First-principles data

* diamond cubic Si [Fd-3m], Au on Si's site next to In on Si's site, charge -1, spin 1/2, about Cs symmetry, nucleus: Si with 4 Si at 2.32 to 2.36 Å, 4.7 Å from the atom with the most spin, mean of 2 alike: PBEsol on HSE06 geometries local spin population from Voronoi analysis 0.016 electrons
* 4H-SiC [P6<sub>3</sub>mc], C<sub>Si</sub>–C<sub>i</sub>, 4H polytype, charge -1, spin 1/2, on the quasi-cubic site of Si, about Cs symmetry, nucleus: Si with 4 C at 1.88 Å, 2.72 Å from the atom with the most spin, mean of 2 alike: r2SCAN on HSE06 geometries local spin population from Voronoi analysis 0.030 electrons
* monoclinic ZrO<sub>2</sub>, Ru<sub>Zr</sub>, charge -1, spin 1/2, about C1 symmetry, nucleus: Zr with 7 O at 2.05 to 2.29 Å, 3.33 Å from the atom with the most spin: HSE06 local spin population from Voronoi analysis 0.001 electrons, s-orbital spin population in the atom's PAW sphere 0.001 electrons, atomic d spin population ρ<sub>d</sub> (PAW sphere) 0.001 electrons
* monoclinic HfO<sub>2</sub>, Sr<sub>Hf</sub>–Ta<sub>Hf</sub>, charge 0, spin 1/2, about C1 symmetry, nucleus: Hf with 7 O at 1.97 to 2.41 Å, 2.09 Å from the atom with the most spin: HSE06 local spin population from Voronoi analysis -0.013 electrons, s-orbital spin population in the atom's PAW sphere -0.001 electrons, atomic p spin population ρ<sub>p</sub> (PAW sphere) -0.001 electrons, atomic d spin population ρ<sub>d</sub> (PAW sphere) -0.013 electrons
* alpha-Al<sub>2</sub>O<sub>3</sub>, C<sub>O</sub>–Ge<sub>Al</sub>, charge +1, spin 1, about C1 symmetry, nucleus: Al with 5 O at 1.79 to 1.99 Å and 1 C at 2.19 Å, 2.19 Å from the atom with the most spin: r2SCAN on HSE06 geometries local spin population from Voronoi analysis 0.060 electrons
* β-Si<sub>3</sub>N<sub>4</sub>, Se<sub>N</sub>, charge -2, spin 1/2, on the N site with 3 Si at a mean 1.74 Å, about C1 symmetry, nucleus: Si with 4 N at 1.70 to 1.75 Å, 5.51 Å from the atom with the most spin: DD-PBE0 on HSE06 geometries (remark: this charge is never the stable one) local spin population from Voronoi analysis 0.004 electrons
* hexagonal La<sub>2</sub>O<sub>3</sub>, F<sub>O</sub>–Vac<sub>O</sub>, charge -2, spin 3/2, on the O site with 6 La at a mean 2.73 Å and the O site with 4 La at a mean 2.39 Å, about Cs symmetry, nucleus: La with 6 O at 2.31 to 2.73 Å and 1 F at 2.96 Å, 3.83 Å from the atom with the most spin: r2SCAN on HSE06 geometries (remark: the ground state is unsure) local spin population from Voronoi analysis 0.172 electrons
* HfZrO<sub>4</sub> [Pc], Ga<sub>Hf</sub>–W<sub>Hf</sub>, polar orthorhombic phase, Hf and Zr in alternate (001) planes, charge -1, spin 1, about C1 symmetry, nucleus: Zr with 7 O at 2.02 to 2.31 Å, 3.41 Å from the atom with the most spin: DD-PBE0 on HSE06 geometries local spin population from Voronoi analysis 0.005 electrons
* C-type Y<sub>2</sub>O<sub>3</sub>, Ge<sub>Y</sub>–Hf<sub>Y</sub>, charge -1, spin 1/2, on the Y site with 6 O at a mean 2.28 Å and the Y site with 6 O at a mean 2.28 Å, about C1 symmetry, nucleus: Hf with 6 O at 1.97 to 2.22 Å, part of the defect, 3.86 Å from the atom with the most spin: DD-PBE0 on HSE06 geometries local spin population from Voronoi analysis -0.001 electrons
* zircon-type HfSiO<sub>4</sub>, B<sub>Si</sub>–Vac<sub>O</sub>, charge 0, spin 1/2, about Cs symmetry, nucleus: Hf with 8 O at 2.12 to 2.29 Å, 6.58 Å from the atom with the most spin: HSE06 local spin population from Voronoi analysis 0.004 electrons, atomic d spin population ρ<sub>d</sub> (PAW sphere) 0.002 electrons
* rutile SnO2 [P42/mnm], Mo on Sn's site, charge 0, spin 1, about C2h symmetry, nucleus: Sn with 6 O at 2.06 to 2.08 Å, 3.2 Å from the atom with the most spin, mean of 2 alike: r2SCAN on HSE06 geometries local spin population from Voronoi analysis 0.016 electrons
* zinc-blende GaP [F-43m], P on Ga's site, charge -1, spin 1/2, about C3v symmetry, nucleus: P with 3 P at 2.29 to 2.30 Å, part of the defect and with the most spin: PBEsol on HSE06 geometries local spin population from Voronoi analysis 0.266 electrons
* GaN, Au<sub>Ga</sub>, charge 0, spin 1, about Cs symmetry, nucleus: Au with 4 N at 2.12 to 2.20 Å, part of the defect and with the most spin: PBEsol on HSE06 geometries (remark: the ground state is unsure) local spin population from Voronoi analysis 0.592 electrons
* bixbyite In<sub>2</sub>O<sub>3</sub> [Ia-3], Te<sub>O</sub>, charge +1, spin 1/2, about C1 symmetry, nucleus: Te with 1 O at 2.25 Å and 4 In at 2.55 to 3.06 Å, part of the defect and with the most spin: PBEsol on HSE06 geometries (remark: this charge is never the stable one) local spin population from Voronoi analysis 0.277 electrons
* zincblende SiGe, B<sub>Si</sub>–F<sub>i</sub>, an ordered alloy, charge -1, spin 1/2, about C3v symmetry, nucleus: Si with 4 Ge at 2.40 to 2.41 Å, 5.97 Å from the atom with the most spin, mean of 6 alike: r2SCAN on HSE06 geometries (remark: this charge is never the stable one; probably depends on the cell's size) local spin population from Voronoi analysis 0.009 electrons
* GaAs, As<sub>Ga</sub>–Ga<sub>As</sub>, charge +1, spin 1/2, about Cs symmetry, nucleus: Ga with 4 As at 2.45 to 2.47 Å, 6.17 Å from the atom with the most spin, mean of 2 alike: PBEsol on HSE06 geometries (remark: probably depends on the cell's size; sensitive to the k-mesh) local spin population from Voronoi analysis 0.017 electrons